DFT results

Q: What does harmonic transition-state theory on rev-vdW-DF2 give for the elementary step cyclo[CH(SiI2)CHCHCHCH]* → cyclo[CH(SiI)CHCHCHCH]* + I* on the Ni/Si-terminated NiSi(111) surface (remark: this method missed its lab check on barriers)?
A: The 200 °C forward rate constant, log10(k/s⁻¹) is 12.3, the 300 °C forward rate constant, log10(k/s⁻¹) is 12.6, the 400 °C forward rate constant, log10(k/s⁻¹) is 12.8 and the log10 of the reverse rate constant in s⁻¹ at 300 °C, per site at unit coverages is 9.3.